DFT results

## niobium platinum nitride Nb3PtN in Cmcm
r²SCAN results
remark: elastically unstable
elastic constant (C44): -2.2 GPa
elastic constant (C55): 83.2 GPa
elastic constant (C66): 103 GPa

## CaFeGaO4 in Cmcm
r2SCAN+U results
elastic constant (C11): 192 GPa
elastic constant (C12): 46.7 GPa
elastic constant (C13): 61.8 GPa
elastic constant (C22): 237 GPa
elastic constant (C23): 101 GPa
elastic constant (C33): 261 GPa

## LaAsTe in Pnma
r2SCAN+rVV10 results
elastic constant (C44): 37.7 GPa
elastic constant (C55): 33.0 GPa
elastic constant (C66): 61.5 GPa

## Ba2Zn3AlSn4 intermetallic in P-4m2
r²SCAN results
elastic constant (C11): 73.3 GPa
elastic constant (C12): 46.3 GPa
elastic constant (C13): 30.4 GPa
elastic constant (C33): 92.3 GPa
elastic constant (C44): 41.7 GPa
elastic constant (C66): 30.3 GPa

## NaBaZrF7 in Pnma
r²SCAN results
elastic constant (C44): 19.6 GPa
elastic constant (C55): 27.3 GPa
elastic constant (C66): 32.2 GPa

## magnesium palladium arsenide MgPd3As in C2/m
r²SCAN results
elastic constant (C44): 61.4 GPa
elastic constant (C55): 24.3 GPa
elastic constant (C66): 58.6 GPa
elastic constant (C15): 7.7 GPa
elastic constant (C25): 3.3 GPa
elastic constant (C35): -5.8 GPa

## calcium zirconium oxide CaZrO3 in Pbam
r²SCAN results
elastic constant (C11): 283 GPa
elastic constant (C12): 112 GPa
elastic constant (C13): 75.0 GPa
elastic constant (C22): 314 GPa
elastic constant (C23): 103 GPa
elastic constant (C33): 294 GPa

## Sr8RhSi2O14 in C2
r²SCAN results
elastic constant (C44): 32.1 GPa
elastic constant (C55): 42.1 GPa
elastic constant (C66): 55.8 GPa
elastic constant (C15): 15.8 GPa
elastic constant (C25): 9.3 GPa
elastic constant (C35): -12.6 GPa

## yttrium aluminum nitride YAl2N3 in Cmc21
r²SCAN results
elastic constant (C11): 285 GPa
elastic constant (C12): 142 GPa
elastic constant (C13): 106 GPa
elastic constant (C22): 272 GPa
elastic constant (C23): 118 GPa
elastic constant (C33): 297 GPa

## PtGeSb in P21/c
r²SCAN results
elastic constant (C46): -24.6 GPa

## HfZr3C2S2 in P3m1
r²SCAN results
elastic constant (C11): 318 GPa
elastic constant (C12): 91.2 GPa
elastic constant (C13): 106 GPa
elastic constant (C33): 336 GPa
elastic constant (C44): 143 GPa
elastic constant (C14): 1.4 GPa

## TiPdZn intermetallic in P63/mmc
r²SCAN results
elastic constant (C11): 267 GPa
elastic constant (C12): 127 GPa
elastic constant (C13): 75.2 GPa
elastic constant (C33): 257 GPa
elastic constant (C44): 33.7 GPa

## yttrium cobalt oxide YCo3O6 in C2/m
r2SCAN+U results
elastic constant (C44): 74.3 GPa
elastic constant (C55): 77.3 GPa
elastic constant (C66): 130 GPa
elastic constant (C15): -27.9 GPa
elastic constant (C25): 33.1 GPa
elastic constant (C35): 2.6 GPa

## Fe2CoNi8 in C2/m
r²SCAN results
elastic constant (C11): 355 GPa
elastic constant (C12): 178 GPa
elastic constant (C13): 101 GPa
elastic constant (C22): 281 GPa
elastic constant (C23): 176 GPa
elastic constant (C33): 363 GPa

## nickel tin selenide NiSnSe in Pca21
r²SCAN results
elastic constant (C44): 41.3 GPa
elastic constant (C55): 58.2 GPa
elastic constant (C66): 43.3 GPa

## MgTiZnGa intermetallic in Pmmm
r²SCAN results
elastic constant (C11): 143 GPa
elastic constant (C12): 76.6 GPa
elastic constant (C13): 66.1 GPa
elastic constant (C22): 166 GPa
elastic constant (C23): 27.3 GPa
elastic constant (C33): 166 GPa